DFT results

At the r²SCAN on r²SCAN+rVV10 geometries level, a C atom (bonded to H, 2 C and Ru; one of 8 alike) of intact adsorbed Ru(EtCp)2 on bare amorphous InGaZnO4 (coverage 0.86 per nm²) (remark: one small patch, and a learned potential made the glass; a bond of the surface opens) shows a ground-state partial charge on C from Bader analysis of -0.14 e, a Bader charge on C in the core-hole state, including the charge of the hole of -1.23 e, a core-hole-induced increase in the adsorbate's Bader electron count (overestimates CT) of 0.13 and a max–min spread in initial-state C 1s chemical shifts among like atoms of 0.49 eV.

According to PBEsol ΔSCF on r²SCAN+rVV10 geometries, a C atom (bonded to 3 H and C; one of 2 alike) of intact adsorbed Ru(EtCp)2 on bare (0001)-oriented ruthenium surface (surface coverage 0.99 nm⁻²) (remark: its lab check passed, but had no case like this; at best metastable, as a reacted form is lower) has a C 1s core-level binding energy (CLBE, Fermi-level reference, aligned to one measured peak) of 284.86 eV.